Task: estimate the hybrid DFT (HSE06) result for the Mg_Hf-La_Hf complex in HfZrO4 (hafnium zirconium oxide) (Pc) (an ordered alloy).
Answer: pairing energy for EF at midgap (positive if bound) -0.16 eV and pairing energy for EF at the CBM (positive if bound) -0.16 eV

Q: What does DFT (r2SCAN) give for a substitutionally disordered alloy of CuInxGa1−xSe2 (x = 0.25) (I-42d)?
A: The formation energy is -0.57 eV atom⁻¹.

Task: estimate the r2SCAN+rVV10 result for CsPaCl14 (cesium protactinium chloride) (P1).
Answer: energy above hull (E_hull) 89 meV/atom, cohesive energy of the solid 2.80 eV atom⁻¹, calculated density 2.99 g/cc and E_form (SOC) -1.180 eV atom⁻¹

Q: What does DFT (r2SCAN) give for the (20-23) surface of SmZnTl (P63/mmc) (ending in half a plane of Zn over Sm)?
A: The electron work function is 3.52 eV.

Task: estimate the DFT (r2SCAN) result for the V_O-Sr_Hf complex in monoclinic HfO2.
Answer: E(d = 4.87 Å) − E(nearest pair) for q = 0 (lowest found) 1.36 eV and E(d = 4.98 Å) − E(nearest pair) for q = 0 (lowest found) 1.31 eV

Task: estimate the DFT (r2SCAN) result for a (101)-oriented tetragonal YC2 surface (I4/mmm) (terminated by a half-occupied layer of Y over C).
Answer: mean tensile surface stress (τ11 + τ22)/2 -0.2 N/m

Q: What does r2SCAN+rVV10 with HSE06 band edges give for the Mg_In defect in Ba2BiInS5 (barium bismuth indium sulfide) (Cmc2_1) (in the growth that favours it most) (remark: further charges may be stable)?
A: The defect formation energy of the +1 charge state for EF at the valence band edge is 0.07 eV and the defect formation energy of the -1 charge state for EF at the valence band edge is 1.05 eV.

Task: estimate the r2SCAN+rVV10 with HSE06 band edges result for the C_Bi defect in cubic antiperovskite Sr3BiN.
Answer: ε(0/1+) − Ev 0.08 eV, Ec − ε(0/1+) 0.84 eV, ε(1-/0) − Ev 0.45 eV and Ec − ε(1-/0) 0.47 eV

Q: What does r2SCAN+rVV10 with HSE06 band edges give for the F_S defect in Ba3TiS5 (barium titanium sulfide) (I4/mcm) (site 4c at 0 0 0)?
A: The ε(0/1+) − Ev is 2.11 eV and the Ec − ε(0/1+) is 0.10 eV.

Task: estimate the r2SCAN with HSE06 band edges result for Ca vacancy in CaCrO4 (I41/amd).
Answer: zero-phonon energy for electron capture at a centre of charge -1 1.73 eV, structural relaxation energy after a defect of charge -1 captures an electron 0.56 eV, mean phonon energy Eph for capture of an electron by the -1 charge state 71 meV, lower bound on the Huang–Rhys factor S for electron capture in charge state -1 7.9, classical barrier for nonradiative electron capture in the -1 charge state 0.61 eV and photoluminescence peak energy for radiative recombination of a conduction-band electron with the defect in charge state -1 1.17 eV

Q: What does r2SCAN with HSE06 band edges give for the O_As defect in CaCuAs (calcium copper arsenide) (P6_3/mmc) (in the growth that favours it most) (remark: further charges may be stable)?
A: The defect formation energy of the +1 charge state for EF at the valence band edge is 3.86 eV, the defect formation energy of the 0 charge state for EF at the valence band edge is 3.97 eV and the defect formation energy of the -1 charge state for EF at the valence band edge is 4.06 eV.

Task: estimate the r2SCAN+U result for the (100) surface of Th2S3-type Ti2O3 (Pnma) (ending in O over Ti, from the bulk band edges).
Answer: electron affinity 3.75 eV

Q: What does r2SCAN+U give for Magnéli phase V6O11?
A: The total magnetic moment per atom is 0.47 μB per atom.

Task: estimate the r2SCAN+rVV10 result for a (100)-oriented AgNb2PS10 surface (C2/c) (terminated by S over 2 S).
Answer: E_surf 0.16 J/m2

Task: estimate the r2SCAN with HSE06 band edges result for the V_Ge defect in BeGeN2 (I-42d).
Answer: number of unpaired electrons per defect of charge -3 1 and number of unpaired electrons per defect of charge -4 0.00

Task: estimate the hybrid DFT (HSE06) result for the (100) surface plane of Na2LiBe2F7 (sodium lithium beryllium fluoride) (P-42_1m) (terminated by F over Na, from the bulk band edges).
Answer: electron affinity 1.39 eV

Task: estimate the hybrid DFT (HSE06) result for O vacancy in LuNbO4 (P2/c) (site 4g at 0.26 0.44 0.98) (remark: further charges may be stable).
Answer: ε(1+/2+) − Ev 3.62 eV, Ec − ε(1+/2+) 1.35 eV, ε(0/1+) − Ev 3.72 eV and Ec − ε(0/1+) 1.25 eV

Task: estimate the r2SCAN with HSE06 band edges result for Cu on Ge's site in diamond-cubic Ge (Fd-3m) (remark: further charges may be stable).
Answer: number of unpaired electrons per defect of charge -1 0.00 and number of unpaired electrons per defect of charge -2 1

Task: estimate the DFT (r2SCAN) result for a (001)-oriented La2CP surface (P1) (terminated by La over P).
Answer: electron work function 2.04 eV

Q: What does hybrid DFT (HSE06) give for the Li_i defect in Li2MgSi (lithium magnesium silicide) (P-43m)?
A: The ε(0/1+) − Ev is 0.48 eV and the Ec − ε(0/1+) is 0.02 eV.

Q: What does DFT (r2SCAN) give for a substitutionally disordered alloy of Si1−xSnx (x = 0.067) (Fd-3m)?
A: The ΔH_mix is 38.2 meV/atom, the solid-solution interaction parameter W is 0.615 eV per shared site, the calculated density is 2.70 g/cc and the relative volume deviation from Vegard's law is -0.2 %.

Task: estimate the DFT (r2SCAN) result for the Cl_Te-Cl_Te complex in cubic ZnTe (remark: the host may rearrange around Cl_Te–Cl_Te(0)).
Answer: ε(0/2+) − Ev 0.93 eV

Task: estimate the DFT (r2SCAN) result for the (10-10) surface plane of Sc3NiAl3Ge2 (scandium nickel aluminum germanide) (P-62m) (terminated by Sc over Ge).
Answer: electron work function 3.45 eV

Q: What does DFT (r2SCAN) give for the (210) surface of rock-salt RbF (Fm-3m) (ending in RbF over RbF)?
A: The E_surf is 0.31 J/m2.